[VASP (HSE06)] (111)-oriented silicon fully capped with CN and CF3 groups in a 2:1 ratio: ionisation potential = 8.76 eV, electron affinity = 7.59 eV
[HSE06] (111)-oriented silicon strained by −2.5% and fully capped with CH3 and SiH3 groups in a 2:1 ratio: ionisation potential = 4.33 eV
[our DFT code (r2SCAN)] −1.5% strained Si(111) with a mixed 2:1 CH3/I termination: ionisation potential = 4.51 eV, electron affinity = 3.90 eV
[VASP (HSE06)] slab of Si(111) (surface site fractions ⅔ H and ⅓ I, lattice strain −3%): ionisation potential = 5.04 eV, electron affinity = 4.24 eV
[our DFT code (r2SCAN)] diamond (111) with mixed Cl/F/H termination (1/3 ML each) under +1% strain: ionisation potential = 6.23 eV, electron affinity = 1.92 eV
[our DFT code (r2SCAN)] ⅔ CF3 + ⅓ As on Ge(111): ionisation potential = 5.89 eV, electron affinity = 5.53 eV
[our DFT code (r2SCAN)] Si-polar (111) surface of zinc-blende SiC with a mixed monolayer (⅓ OLi, ⅔ H) under an applied strain of −0.5%: ionisation potential = 4.27 eV
[our DFT code (r2SCAN)] ⅔ CH3 + ⅓ OH on Ge(111) at −1% strain: ionisation potential = 3.85 eV